Simulation summary

1. MnSb$_{2}$Sc$_{3}$Zr$_{3}$ (P$\bar{6}$2m), Re$_{Mn}$, 16.7% Re-doped: PBEsol+DMFT largest screened d-shell local moment in the paramagnetic phase 1.445 Bohr magnetons, maximum instantaneous local moment of a d shell 2.459 Bohr magnetons
2. V3Ag2SbS6 (P-62m): PBEsol+DMFT largest screened d-shell local moment in the paramagnetic phase 0.279 Bohr magnetons, maximum instantaneous local moment of a d shell 1.821 Bohr magnetons
3. Ta2NbV3N6 (P-6): PBEsol+DMFT largest screened d-shell local moment in the paramagnetic phase 0.141 Bohr magnetons, maximum instantaneous local moment of a d shell 1.732 Bohr magnetons
4. CaF$_{6}$Mn (P312), neutral Ar$_{i}$, 24-atom host supercell: PBEsol+DMFT largest screened d-shell local moment in the paramagnetic phase 2.945 Bohr magnetons, maximum instantaneous local moment of a d shell 3.094 Bohr magnetons
5. CuH$_{2}$O$_{6}$Se$_{2}$ (P2$_{1}$/c): PBEsol+DMFT (remark: not the ground state) largest screened d-shell local moment in the paramagnetic phase 0.922 Bohr magnetons, maximum instantaneous local moment of a d shell 0.969 Bohr magnetons
6. B$_{3}$Fe$_{7}$ (P6$_{3}$mc): PBEsol+DMFT largest screened d-shell local moment in the paramagnetic phase 0.844 Bohr magnetons, maximum instantaneous local moment of a d shell 1.937 Bohr magnetons
7. Cu2Sb-type MnAlGe (P4/nmm): PBEsol+DMFT largest screened d-shell local moment in the paramagnetic phase 1.792 Bohr magnetons, maximum instantaneous local moment of a d shell 2.486 Bohr magnetons
8. Fe3Ga (Pm-3n), Pb substituting for Ga, 1 in 8: PBEsol+DMFT largest screened d-shell local moment in the paramagnetic phase 1.590 Bohr magnetons, maximum instantaneous local moment of a d shell 2.246 Bohr magnetons
9. Ru$_{4}$VZr$_{5}$ (P4/mmm), (110) surface, 4.6 Å thin film: PBEsol+DMFT (remark: not the ground state) largest screened d-shell local moment in the paramagnetic phase 0.580 Bohr magnetons, maximum instantaneous local moment of a d shell 2.073 Bohr magnetons, QP mass enhancement 1.145
10. Co$_{3}$Cu (P$\bar{6}$m2), Al$_{Co}$ (site 2 of 4), 4.17% Al-doped: PBEsol+DMFT largest screened d-shell local moment in the paramagnetic phase 0.921 Bohr magnetons, maximum instantaneous local moment of a d shell 1.605 Bohr magnetons
11. Co$_{6}$IrPt (P$\bar{6}$m2): PBEsol+DMFT largest screened d-shell local moment in the paramagnetic phase 0.813 Bohr magnetons, maximum instantaneous local moment of a d shell 1.649 Bohr magnetons
12. FeC6N6H8O2 (C2/m): PBEsol+DMFT largest screened d-shell local moment in the paramagnetic phase 3.809 Bohr magnetons, maximum instantaneous local moment of a d shell 3.841 Bohr magnetons
13. Ag$_{2}$Co$_{5}$Ni$_{3}$ (P3m1): PBEsol+DMFT largest screened d-shell local moment in the paramagnetic phase 1.354 Bohr magnetons, maximum instantaneous local moment of a d shell 1.778 Bohr magnetons
14. CdCl$_{6}$CrTl (P312), neutral V$_{Cl}$, 27-atom host supercell: PBEsol+DMFT largest screened d-shell local moment in the paramagnetic phase 3.978 Bohr magnetons, maximum instantaneous local moment of a d shell 4.038 Bohr magnetons
15. Y2Co2Zn (P4/mbm), neutral Y-on-Zn antisite, 30-atom cell: PBEsol+DMFT largest screened d-shell local moment in the paramagnetic phase 0.236 Bohr magnetons, maximum instantaneous local moment of a d shell 1.424 Bohr magnetons
16. Ti2CrIr (Fm-3m), (110) surface, 4.3 Å film: PBEsol+DMFT largest screened d-shell local moment in the paramagnetic phase 3.698 Bohr magnetons, maximum instantaneous local moment of a d shell 3.907 Bohr magnetons